DFT results

According to DFT-HSE06, a lead atom occupying a rhodium lattice site in Ca₂Rh [Fm-3m] (1 in 16) has a substitution energy of -0.8 eV.
At the r²SCAN+D3(BJ) level, a sulfur atom occupying a selenium lattice site (site 2 of 4) in BiSb₃Se₄Te₂ [Cm] (1 in 12) shows a substitution energy of 0.0 eV.